Compound; Space group; Case; Method; Remark; Result; experiment
Mg2C3; C2/m; -; HSE06 hybrid DFT; -; frequency of the lowest Γ-point optical mode (negative values denote imaginary frequencies) 234.4 cm^-1; -
CuTlTe2; I-42d; -0.5% biaxial strain in the (001) plane; r2SCAN meta-GGA; -; frequency of the lowest Γ-point optical mode (negative values denote imaginary frequencies) 37.71 cm^-1; -
SrAg6F8; R-3; +3% [1-100] uniaxial strain, lateral dimensions fixed; DFT (PBEsol); -; frequency of the lowest Γ-point optical mode (negative values denote imaginary frequencies) 38.66 cm^-1; -
TeP2O6F2; P-3; -; r2SCAN+D3(BJ); -; frequency of the lowest Γ-point optical mode (negative values denote imaginary frequencies) -29.77 cm^-1; -
Ca2SrZr2O7; I4/mmm; -; DFT (PBEsol); -; "frequency of the lowest Γ-point optical mode (negative values denote imaginary frequencies) -126.1 cm^-1; mean high-frequency relative permittivity 4.412; direction-averaged n(0) 2.101; optical birefringence (extraordinary minus ordinary) 0.037"; -
Cu2Sb-type MnAlGe; P4/nmm; +1% isotropic strain within the (110) plane; DFT (PBEsol); -; frequency of the lowest Γ-point optical mode (negative values denote imaginary frequencies) 122.9 cm^-1; -
HfTi2Hg3; P4/mmm; -; HSE06 hybrid DFT; -; frequency of the lowest Γ-point optical mode (negative values denote imaginary frequencies) 57.71 cm^-1; -
Rb2MgHgF6; Fm-3m; -; PET-MAD-S 1.6 (machine-learned potential); -; frequency of the lowest Γ-point optical mode (negative values denote imaginary frequencies) 61.77 cm^-1; -
WMoS4; P-6m2; -; PET-OMAD-S+D3(BJ) (machine-learned potential); -; frequency of the lowest Γ-point optical mode (negative values denote imaginary frequencies) 36.82 cm^-1; -
TeSe2; C2; -; optB88-vdW; doubtful: it relaxed to a cell whose proportions differ from the given one's by over 8%; frequency of the lowest Γ-point optical mode (negative values denote imaginary frequencies) 99.03 cm^-1; -
YScCTe; P-3m1; -; DFT (PBEsol); -; "frequency of the lowest Γ-point optical mode (negative values denote imaginary frequencies) 76.43 cm^-1; ρab (phonon-limited, 300 K) 40.34 uOhm cm; c-axis ρe-ph at 300 K 251.3 uOhm cm; λep 0.306; mean free path le of conduction electrons at 300 K 5.868 nm"; -
Mn2CuGe; P4/mmm; -; N12; -; frequency of the lowest Γ-point optical mode (negative values denote imaginary frequencies) 162.3 cm^-1; -
Zr3Te5Se; R3; -; HSE06+D3(BJ); -; frequency of the lowest Γ-point optical mode (negative values denote imaginary frequencies) 78.27 cm^-1; -
B2 CoSi; -; -2.25% isotropic strain within the (001) plane; HSE06 hybrid DFT; -; frequency of the lowest Γ-point optical mode (negative values denote imaginary frequencies) 290.1 cm^-1; -
IrPt3Rh4; R-3m; pressure: 4.5 GPa; r2SCAN meta-GGA; -; frequency of the lowest Γ-point optical mode (negative values denote imaginary frequencies) 105.5 cm^-1; -
PbGe3; R3m; -; r2SCAN meta-GGA; -; frequency of the lowest Γ-point optical mode (negative values denote imaginary frequencies) 28.77 cm^-1; -
Zn2Hg4STe5; P3m1; -; PET-OMAD-S (machine-learned potential); -; frequency of the lowest Γ-point optical mode (negative values denote imaginary frequencies) 10.93 cm^-1; -
BaCu4As2; Cmmm; ε_biax = +2.4% in the (100) plane, all other strains zero; PET-OMAD-S (machine-learned potential); -; frequency of the lowest Γ-point optical mode (negative values denote imaginary frequencies) 12.98 cm^-1; -
SrSnSeO6; P312; -; r2SCAN+D3(BJ); -; "frequency of the lowest Γ-point optical mode (negative values denote imaginary frequencies) 125.8 cm^-1; mean high-frequency relative permittivity 3.335; direction-averaged n(0) 1.826; optical birefringence (extraordinary minus ordinary) -0.170"; -
GeTiO4; Cc; -; DFT (PBEsol); -; "frequency of the lowest Γ-point optical mode (negative values denote imaginary frequencies) 15.67 cm^-1; mean high-frequency relative permittivity 2.746; direction-averaged n(0) 1.657"; -
AuYTe2; R3m; -; HSE06+D3(BJ); -; frequency of the lowest Γ-point optical mode (negative values denote imaginary frequencies) 20.60 cm^-1; -
ZrVGa; P4/nmm; -; HSE06 hybrid DFT; -; frequency of the lowest Γ-point optical mode (negative values denote imaginary frequencies) 108.3 cm^-1; -
Nb2O5; C2/m; -; r2SCAN+D3(BJ); -; "frequency of the lowest Γ-point optical mode (negative values denote imaginary frequencies) 57.07 cm^-1; mean high-frequency relative permittivity 4.103; direction-averaged n(0) 2.026"; Nb2O5 (B, C2/c): refractive index = 2.64 (at 632.8 nm)
TiPtZnIn; F-43m; in the unit cell of TiNiZnIn; MACE-MPA-0 (machine-learned potential); -; frequency of the lowest Γ-point optical mode (negative values denote imaginary frequencies) 123.2 cm^-1; -